Simulation summary

Formula & Space group & System & measured & Method & Remark & Result \\
\hline
PdCrO$_{2}$ & C2/m, monoclinic & - & - & PBEsol & doubtful: it includes the strain energy of another functional's geometry & formation energy from the elements -1.5 eV per atom \\
MnHgSSe & P3m1 & - & - & MACE-MPA-0 (machine-learned potential) & - & formation energy from the elements -0.3 eV per atom \\
ordered Ta$_{0.5}$Nb$_{0.5}$SF$_{2}$ & P4/mmm, tetragonal & under uniaxial strain of -2% in the [100] direction & - & CHGNet 0.3.0 (machine-learned potential) & doubtful: the cell isn't fully relaxed & mean atomic volume 20 A^3/atom \\
Cs$_{2}$NaInCl$_{6}$ & Fm$\bar{3}$m, cubic & biaxially strained by +1.6% in the (001) plane, cell otherwise fixed & - & PBEsol & - & average electron effective mass 0.43 mₑ \\
AuCu9Ga2 & P3m1 & - & - & PBE & - & a 2.729 Å; lattice parameter c 25.11 Å; ρ$_{calc}$ 9.313 g cm⁻³; mean nearest-neighbour distance 2.589 Å; shortest Au–X distance (X in the first shell) 2.729 Å; longest Au–X distance (X = first-shell neighbor) 2.793 Å \\
Fe & Fm$\bar{3}$m, cubic & - & Fe (bcc, Im-3m): bulk modulus = 160 GPa & MACE-MPA-0 (machine-learned potential) & - & bulk modulus 64 GPa \\
Ca$_{2}$LaFeO$_{6}$ & R$\bar{3}$, rhombohedral & (0001) in-plane biaxial strain of -1.2% & - & PBE+U & - & maximum spin magnetic moment on a single atom 3.122 Bohr magnetons \\
ilmenite-type MgGeO$_{3}$ & - & - & density = 4.97 g/cm³ (ilmenite), a = 4.94, c = 13.76 Å (hexagonal, single crystal) & LDA & - & ρ$_{calc}$ 5.065 g cm⁻³; mean nearest-neighbour distance 1.887 Å; a 4.919 Å; lattice parameter c 13.61 Å; average distance from the Ge site to its 6 nearest neighbors 1.901 Å \\
Ge$_{3}$C & R3m, rhombohedral & - & - & PBE & - & density of states within about 0.2 eV of the Fermi energy 0.157 states/eV per atom; Fermi velocity averaged over the Fermi surface 4.393 10⁵ m/s \\
GeSc$_{2}$Sb$_{2}$Te$_{7}$ & P3m1, trigonal & - & - & LDA & - & formation energy from the elements -0.6 eV per atom \\
ordered Zr$_{0.5}$Ti$_{0.5}$CrFe & Amm2, orthorhombic & biaxially strained by -3% in the (010) plane, cell otherwise fixed & - & PBE & - & net magnetic moment μ 0.2 Bohr magnetons per atom \\
WC-type HfS & - & - & - & LDA & - & second-order elastic constant C$_{44}$ 168.9 GPa; polycrystalline Poisson's ratio ν (Hill average) 0.252; polycrystalline longitudinal sound velocity 5.508 km s⁻¹; isotropic aggregate V$_{S}$ 3.170 km s⁻¹; Debye temperature (elastic) 413.5 K \\
LiCuS$_{2}$ & Pnnm, orthorhombic & (010) in-plane biaxial strain of -4.5% & - & PBEsol & - & a 5.580 Å; b 6.828 Å; lattice parameter c 3.207 Å; ρ$_{calc}$ 3.658 g cm⁻³; mean nearest-neighbour distance 2.292 Å; shortest S–X distance (X in the first shell) 2.202 Å \\
cubic perovskite BaTiO$_{3}$ & - & - & band gap = 3.41 eV (thermal gap from high-temperature equilibrium conductivity (above 600 C), conductivity minimum vs PO2) & GW (G0W0@LDA) & - & calculated E$_{g}$ (direct) 3.276 eV \\
1T-SnSSe & - & (0001) in-plane biaxial strain of -0.5% & - & PBE+D3(BJ) & - & mean atomic volume 24 A^3/atom \\
LiNbSO & Imm2, orthorhombic & - & - & r2SCAN+rVV10 & - & calculated E$_{g}$ 0.0 eV \\